r2SCAN+rVV10 predicts that the reaction O-ZnCl* + H2O → O-Zn(OH)* + HCl (co-reactant's ligand exchange; following O-H* + ZnCl2 → O-ZnCl* + HCl; the grafted Zn is bonded to one O and one OH of the surface) on α-cristobalite SiO2(101) at a hydroxyl coverage of 4.9 nm⁻² (one OH per silanol Si) (cell area 1.63 nm²) (remark: not checked against measurements) has a reactant adsorption energy (negative if bound) of -1.06 eV, a reaction energy with reactants and products at infinite separation of 0.82 eV, an energy of reaction ΔEr at the most favourable site studied (reactants and products both separated) of 0.70 eV, an E(adsorbed products before desorption) − E(separated reactants) of 0.35 eV and a ΔE_des (gaseous product) of 0.47 eV. harmonic transition-state theory on RPBE//rev-vdW-DF2 predicts that the reaction CH4* → CH3* + H* on Si-terminated IrSi(011) (axes b < a < c) precovered with 10.2 F per nm² (1.57 nm² cell) (remark: the surface itself rearranges; the layer rearranges into a lower form than its reference; an adsorbed state may be short-lived; the layer has a lower arrangement that the search missed; the search may have missed a lower arrangement of the layer; may include a further rebuilding of the surface; the products may have a lower form, or attract; may be too fast, as any rise to the separated fragments isn't counted; a reactant or product has no intact minimum) has a log10 of the site-normalized backward rate constant in s⁻¹ at unit coverages, 300 °C of 11.8. r2SCAN gives the point defect Au_Mo in molybdenum phosphide [P-6m2] (remark: not checked against measurements) a dissolution energy of Au with elemental bulk Au and Mo as reference states of 3.67 eV. rev-vdW-DF2//r2SCAN+rVV10 predicts that the reaction Ga(CH3)3(g) → Ga(CH3)2* + CH3* (dissociative adsorption; Ga(CH3)2 goes to the Sb atom and CH3 to the Ga atom) at two bonded surface atoms (bare Ga and bare Sb) on GaSb(110) clean surface (1.58 nm² supercell) (remark: r2SCAN+rVV10 missed its lab check on barriers) has an activation energy with respect to the adsorbed reactant of 0.28 eV, an ETS relative to separated reactants of -0.40 eV, a reverse barrier of 0.59 eV and an overall kinetic barrier (largest cumulative energy climb between any state and a later one) of 0.28 eV. r2SCAN+rVV10 gives the reaction OMe* → H2C=O* + H* (ligand's decomposition on a metal; following MeOH → OMe* + H) on bare Rh(111) (0.99 nm² cell) (remark: r2SCAN+rVV10's magnetism here may be an artefact) a zero-point energy difference between transition state and initial state of -0.16 eV and a ZPE correction to the reaction energy of -0.16 eV. r2SCAN ΔSCF on r2SCAN+rVV10 geometries predicts that an F atom (in F5W; bonded to W; F-W 1.88 Å) of reacted WF6 (split into F5W (on In and O) and F (on In)) on clean (111) facet of bixbyite-structured In2O3 (coverage = 0.56/nm2) (remark: not checked against measurements; other products may be lower) has a F 1s BE shift, initial-state part (reference: F bonded to W in gas-phase WF6) of -1.89 eV. LAK on r2SCAN geometries gives an O atom (neighbours Ga at 1.84 Å (which has 2 O), Ga at 1.86 Å (4 O), In at 2.15 Å (6 O); 2.94 Å from the defect) at an O vacancy holding one H (charge 0; as H on metal; the missing O was bonded to 3 In and 1 Ga; nearest metals Ga at 1.7 Å, In at 2.2 Å, In at 2.7 Å, In at 2.8 Å and Ga at 3.5 Å) in amorphous In-Ga oxide (In:Ga = 1:1) (remark: not checked against measurements; a learned potential made the glass; this form is never the stable one in HSE06) a contact hyperfine parameter for O-17 of -75.0 MHz, a ¹⁷O hyperfine principal value (smallest in magnitude) of -65.5 MHz, an intermediate-magnitude principal component of the oxygen-17 hyperfine interaction of -65.8 MHz and a ¹⁷O HFC tensor principal value of greatest magnitude of -93.7 MHz. LAK on r2SCAN geometries predicts that an O atom (bonded to 2 In and 1 Zn; to 2 In and 2 Zn without the defect; 3.93 Å from the defect) at an O vacancy holding one H (charge -1; as H on metal; the missing O was bonded to 1 In, 1 Ga and 2 Zn; nearest metals Zn at 1.6 Å, Zn at 1.8 Å, Ga at 2.2 Å, In at 2.3 Å and Zn at 2.6 Å) in amorphous In-Ga-Zn oxide (In:Ga:Zn = 1:3:6) (remark: such values missed their lab check; a learned potential made the glass; it may ionize in a larger cell; metals trap two of the electrons, and in HSE06 such forms are almost never as stable as charge +1) has a ¹⁷O quadrupole coupling constant (C_Q) of 4.08 MHz. HSE06 predicts that diffusion of interstitial Au in CuAu-type In0.5Ga0.5As (an ordered alloy, path: the lowest for long-range travel within one plane, charge +1) (remark: a rival form or path lies close; not checked against measurements) has a migration volume (positive if pressure raises the barrier) of -6.3 Å3, a ∂Em/∂ε_biax in the (001) plane, tensile strain positive of 52 meV/%, a min. dE_m/dε over orientations (uniaxial stress ∥ [100], tetragonal cell, tensile ε > 0) of -23 meV/% and a maximum strain derivative of the migration barrier over orientations, for tensile strain under uniaxial stress along [100] of the tetragonal cell of 74 meV/%. r2SCAN+rVV10 gives an Ir atom (bonded to 5 C, and to O and 3 Ir of the surface) of intact adsorbed (1,3-cyclohexadiene)(methylcyclopentadienyl)iridium on Ir(111)-(2×2)-O (θ = 1/4, fcc sites) (coverage = 0.98/nm2) (remark: partly dissociated, with a bond stretched by over 18%; a bond of the surface opens) a shortest Ir–C bond length of 2.15 Å, a longest Ir–C bond of 2.23 Å, an iridium–oxygen bond distance to the surface of 2.12 Å, a shortest bond length Ir-Ir (to the surface) of 2.70 Å, a longest bond length Ir-Ir (to the surface) of 3.10 Å and a height z (z = 0 at the top heavy atom of the adsorbate-free surface) of 1.1 Å. r2SCAN gives an O atom (bonded to 3 In and 1 Ga; 3.35 Å from the defect) at an O vacancy (charge +2; the missing O was bonded to 2 In and 1 Ga; nearest metals In at 2.3 Å, Ga at 2.3 Å, In at 2.4 Å, Ga at 3.2 Å and In at 3.4 Å) in a-InGaO (In:Ga = 3:1) (remark: not checked against measurements; a learned potential made the glass; includes a lasting rearrangement of the glass; without the cell's charged background, about 0.2 eV higher per unit of positive charge; with the core hole its sign may differ) an O 1s binding energy shift without final-state effects, relative to the O average in the defect-free film of 0.20 eV and a ΔEB(O 1s, initial state) with respect to the same site in the defect-free cell of 0.22 eV. G0W0@ωB97X-D3(BJ)//ωB97X-D3(BJ) predicts that gaseous LaCl3(OMe2) (name: trichloro(dimethyl ether)lanthanum) (remark: not checked against measurements) has a binding energy of occupied level 13, counted from the highest, with levels of like energy grouped of 25.2 eV, a binding energy of occupied level 14, counted from the highest, with levels of like energy grouped of 26.6 eV, a binding energy of occupied level 15, counted from the highest, with levels of like energy grouped of 26.9 eV and a binding energy of occupied level 16, counted from the highest, with levels of like energy grouped of 34.0 eV. LAK on r2SCAN geometries gives an O atom (bonded to 3 In and 1 Ga; 2.56 Å from the defect) at an O vacancy holding two H (charge 0; as two H on metals; the missing O was bonded to 1 In and 2 Ga; nearest metals Ga at 2.0 Å, In at 2.1 Å, Ga at 2.5 Å, In at 3.0 Å and Ga at 3.4 Å) in amorphous In-Ga-Zn oxide (In:Ga:Zn = 2:3:1) (remark: such values missed their lab check; a learned potential made the glass) a ¹⁷O quadrupole coupling constant (C_Q) of -1.45 MHz. LAK on r2SCAN geometries predicts that an O atom (neighbours In at 2.13 Å (which has 6 O), In at 2.18 Å (5 O), In at 2.19 Å (6 O), In at 2.23 Å (4 O); 2.61 Å from the defect) at an O vacancy with one H 3.1 Å away (charge 0; as H on metal; the missing O was bonded to 3 In and 1 Zn; the metals nearest to the vacant site are In at 1.8 Å, In at 2.2 Å, In at 2.2 Å, In at 3.4 Å and In at 3.5 Å) in a-InZnO (In:Zn = 2:1) (remark: not checked against measurements; a learned potential made the glass; the structure isn't a minimum in HSE06; this form is never the stable one in HSE06) has a contact hyperfine parameter for O-17 of -26.6 MHz, a ¹⁷O hyperfine principal value (smallest in magnitude) of -18.0 MHz, an intermediate-magnitude principal component of the oxygen-17 hyperfine interaction of -18.5 MHz and a ¹⁷O HFC tensor principal value of greatest magnitude of -43.3 MHz. r2SCAN+rVV10 + harmonic transition-state theory on rescaled rev-vdW-DF2 geometries and vibrations predicts that outward migration of N at the Si-terminated (021) surface of C49-TiSi2 (axes a < c < b, the most weakly bound atom of an adsorbed layer of 4.9 N atoms/nm² (4 per cell), with the others left on the surface, from its most stable site up to 2.37 Å deep to that on the surface) (remark: not checked against measurements; the real surface would probably be partly covered by its own adatoms) has a log10 k (k in s⁻¹) at 200 °C of 5.3, a log10 k (k in s⁻¹) at 300 °C of 6.6 and a log10 k (k in s⁻¹) at 400 °C of 7.6. harmonic transition-state theory on optB88-vdW//rev-vdW-DF2 predicts that the reaction SiCl2OC(CH3)(CHC(CH3)(O))* → SiClOC(CH3)(CHC(CH3)(O))* + Cl* on Co/Si-terminated CoSi2(110) (remark: the same calculation in rev-vdW-DF2 missed its lab check on barriers) has a log10 kf(200 °C) in s⁻¹ of 10.2, a log10 kf(300 °C) in s⁻¹ of 10.6, a log10 kf(400 °C) in s⁻¹ of 10.9 and a log10 of the site-normalized backward rate constant in s⁻¹ at unit coverages, 300 °C of 10.3.